With DD-RSH-CAM, we obtain for Si on O's site in ZnInGaO4 (space group R3m) (on the 3a site with 1 Zn + 3 In neighbours at a mean 2.13 Å) (remark: this charge state isn't settled) a displacement of the Si atom from the lattice site (charge +6) of 2.03 Å.